Computed values

r2SCAN+rVV10 run on atomic Cl adsorbed on fluorinated anatase TiO2(101), with 5.2 terminal F and 5.2 bridging F per nm², coverage 0.86 per nm² finished: closest-contact distance between adsorbate Cl and surface F atoms not bonded to each other = 2.85 Å
r2SCAN+rVV10 run on SiCl4 adsorbed at the fluorinated (0001) face of α-Al2O3, 15.3 bridging F per square nanometre, coverage 0.73 per nm², intact finished: closest-contact distance between adsorbate Cl and surface F atoms not bonded to each other = 3.26 Å, maximum adsorption-induced Si–Cl bond length change = 0.001 Å